{"compound": "GaAlN2", "space_group": "P4/mmm", "method": "HSE03", "theoretical band gap Eg [eV]": 2.26}